Calculated properties

Task: estimate the transition-state theory on optB88-vdW//r2SCAN+rVV10 result for the reaction [C2H5S]* + Mo(CO)6 → [C2H5S]Mo(CO)5* + CO at a full inhibitor layer of diethyl sulfide (bound by Et2S → C2H5S* + C2H5*; 2.6 per nm²) on bare Mo(110) slab (1.54 nm² slab cell, gas phase at 10 Pa) (remark: not checked against measurements; with estimated vibrations).
Answer: −kB d ln k_des/d(1/T) of the gaseous product at 250 °C 0.82 eV and common logarithm of k_des in s⁻¹ for the volatile product at 250 °C 11.1

Task: estimate the transition-state theory on HSE06-D3(BJ)//r2SCAN+rVV10 result for the reaction [C4H9S]* + HfCl4 → Cl* + [C4H9S]HfCl3 at a full inhibitor layer of butanethiol (bound by BuSH + NH2* → C4H9S* + NH3; 3.4 per nm²), less one molecule per cell, on NH2/H-terminated Si(100)-(2×1) (one of each per dimer, all NH2 on the same side of the dimer row) (1.18 nm² slab cell, gas phase at 10 Pa) (remark: not checked against measurements; the separated products may be too high; with estimated vibrations).
Answer: −kB d ln k_des/d(1/T) of the gaseous product at 250 °C 1.58 eV and common logarithm of k_des in s⁻¹ for the volatile product at 250 °C 5.5

Task: estimate the transition-state theory on optB88-vdW//r2SCAN+rVV10 result for the reaction C8H11O3Si* + H2 → C8H12O3Si + H* at a full inhibitor layer of trimethoxy(phenyl)silane (bound by SiPh(OMe)3 + H* → SiC8H11O2* + CH4O; 1.8 per nm²) on a-Al2O3 slab with 7.2 surface OH per nm² (1.11 nm² slab cell, gas phase at 10 Pa) (remark: r2SCAN+rVV10 missed its lab check on layers' densities and losses; one patch of a glass that a learned potential made; other bonds change too; the slab has a lower form; with estimated vibrations).
Answer: −kB d ln k_des/d(1/T) of the gaseous product at 250 °C 1.87 eV and common logarithm of k_des in s⁻¹ for the volatile product at 250 °C 3.2

Q: What does transition-state theory on ωB97M-V//r2SCAN+rVV10 give for the reaction O-H* + HfCl4 → O-HfCl3* + HCl at a full inhibitor layer of CF3C2H4SH (bound by CF3C2H4SH + OH* → C3H4SF3* + H2O; 3.3 per nm²) on a-HfO2 slab with 6.7 surface OH per nm² (1.19 nm² slab cell, gas phase at 10 Pa) (remark: not checked against measurements; one patch of a glass that a learned potential made; the separated products may be too high; with estimated vibrations)?
A: The −kB d ln k_des/d(1/T) of the gaseous product at 250 °C is 0.30 eV and the common logarithm of k_des in s⁻¹ for the volatile product at 250 °C is 11.4.

Task: estimate the transition-state theory on HSE06-D3(BJ)//r2SCAN+rVV10 result for the reaction O-H* + Mo(MeCp)(CO)2(NO) → O-Mo(CO)2(NO)* + MeCpH (Mo(MeCp)(CO)2(NO) = dicarbonyl(methylcyclopentadienyl)(nitrosyl)molybdenum) at a full inhibitor layer of (dimethylamino)trimethylsilane (bound by SiMe3(NMe2) + H* → SiC3H9* + C2H7N; 2.8 per nm²), less one molecule per cell, on amorphous SiO2 with 4.1 OH per nm² (1.45 nm² cell, gas at 10 Pa) (remark: not checked against measurements; includes a rearrangement of the surface; one patch of a glass that a learned potential made; the slab has a lower form; with estimated vibrations).
Answer: −kB d ln k_des/d(1/T) of the gaseous product at 250 °C 0.67 eV and common logarithm of k_des in s⁻¹ for the volatile product at 250 °C 11.2

Q: What does transition-state theory on rev-vdW-DF2//r2SCAN+rVV10 give for the reaction RuCp2 → C10H9Ru* + H* (by C-H scission, and then H2O leaves to the gas, taking the surface's OH with it; RuCp2 = bis(cyclopentadienyl)ruthenium) on Mo native oxide, modeled as a-MoO3 with 4.1 OH/nm² (1.46 nm² slab cell, gas phase at 10 Pa) (remark: not checked against measurements; a structure isn't fully relaxed; one patch of a glass that a learned potential made; the path was followed in a higher electronic state; with estimated vibrations)?
A: The −kB d ln k_des/d(1/T) of the gaseous product at 250 °C is 1.53 eV and the common logarithm of k_des in s⁻¹ for the volatile product at 250 °C is 2.4.

Task: estimate the transition-state theory on optB88-vdW//r2SCAN+rVV10 result for the reaction O-H* + Mo(MeCp)(CO)2(NO) → O-Mo(CO)2(NO)* + MeCpH (Mo(MeCp)(CO)2(NO) = dicarbonyl(methylcyclopentadienyl)(nitrosyl)molybdenum) on amorphous WO3 with 4.1 OH/nm² (model of the native oxide on W) (1.46 nm² slab cell, gas phase at 10 Pa) (remark: not checked against measurements; one patch of a glass that a learned potential made).
Answer: −kB d ln k_des/d(1/T) of the gaseous product at 250 °C 0.68 eV and common logarithm of k_des in s⁻¹ for the volatile product at 250 °C 11.4

Q: What does transition-state theory on rev-vdW-DF2//r2SCAN+rVV10 give for the reaction [C2H3O2]* + MoCp2H2 → H* + [C2H3O2]MoH(C5H5)2 (MoCp2H2 = bis(cyclopentadienyl)dihydridomolybdenum) at a full inhibitor layer of acetic acid (bound by AcOH + NH2* → C2H3O2* + NH3; 4.3 per nm²), less one molecule per cell, on a-Si3N4 with 4.3 NH2/nm² and 4.3 NH/nm² (1.16 nm² slab cell, gas phase at 10 Pa) (remark: not checked against measurements; its edge-sharing tetrahedra may be unusually reactive; one patch of a glass that a learned potential made; the slab has a lower form; with estimated vibrations)?
A: The −kB d ln k_des/d(1/T) of the gaseous product at 250 °C is 0.90 eV and the common logarithm of k_des in s⁻¹ for the volatile product at 250 °C is 11.0.

Task: estimate the transition-state theory on r2SCAN+rVV10 result for the reaction Ru(tmm)(CO)3 → C7H5O3Ru* + H* (by C-H scission, and then H2O leaves to the gas; Ru(tmm)(CO)3 = tricarbonyl(trimethylenemethane)ruthenium) at a full inhibitor layer of (dimethylamino)trimethylsilane (bound by SiMe3(NMe2) + H* → SiC3H9* + C2H7N; 2.8 per nm²) on (0001) surface of wurtzite CoO bearing 5.7 bridging OH groups per square nanometre, representing cobalt native oxide (1.40 nm² slab cell, gas phase at 10 Pa) (remark: not checked against measurements; with estimated vibrations).
Answer: −kB d ln k_des/d(1/T) of the gaseous product at 250 °C 1.11 eV, log10 of the pre-exponential factor for product desorption in s⁻¹ at 250 °C 16.8 and common logarithm of k_des in s⁻¹ for the volatile product at 250 °C 6.0

Q: What does transition-state theory on optB88-vdW//r2SCAN+rVV10 give for the reaction [C2H2N3]* + Ru(tmm)(CO)3 → [C2H2N3]Ru(tmm)(CO)2* + CO (Ru(tmm)(CO)3 = tricarbonyl(trimethylenemethane)ruthenium) at a full inhibitor layer of 1,2,4-triazole (bound by triazole → C2H2N3* + ½ H2; 5.4 per nm²), less one molecule per cell, on bare Cu(111) slab (1.48 nm² slab cell, gas phase at 10 Pa) (remark: not checked against measurements; with estimated vibrations)?
A: The −kB d ln k_des/d(1/T) of the gaseous product at 250 °C is 0.32 eV and the common logarithm of k_des in s⁻¹ for the volatile product at 250 °C is 11.4.

Task: estimate the transition-state theory on HSE06-D3(BJ)//r2SCAN+rVV10 result for the reaction Ru(PhEt)(Et-chd) → Ru(PhEt)* + Et-chd (Ru(PhEt)(Et-chd) = (1-ethyl-1,4-cyclohexadiene)(ethylbenzene)ruthenium) on SiC (4H polytype, (0001) surface, one H bound to each top Si) (0.98 nm² slab cell, gas phase at 10 Pa) (remark: not checked against measurements; on the hexagonally stacked one of this polytype's two terraces).
Answer: −kB d ln k_des/d(1/T) of the gaseous product at 250 °C 0.46 eV and common logarithm of k_des in s⁻¹ for the volatile product at 250 °C 12.2

Q: What does transition-state theory on r2SCAN+rVV10 give for the reaction [C2H5S]* + Ru(EtCp)2 → EtCp* + [C2H5S]Ru(EtCp) (Ru(EtCp)2 = bis(ethylcyclopentadienyl)ruthenium) at a full inhibitor layer of diethyl sulfide (bound by Et2S → C2H5S* + C2H5*; 2.2 per nm²) on bare TiN(100) (1.78 nm² cell, gas at 10 Pa) (remark: not checked against measurements; the separated products may be too high; with estimated vibrations)?
A: The −kB d ln k_des/d(1/T) of the gaseous product at 250 °C is 1.88 eV, the log10 of the pre-exponential factor for product desorption in s⁻¹ at 250 °C is 17.4 and the common logarithm of k_des in s⁻¹ for the volatile product at 250 °C is -0.8.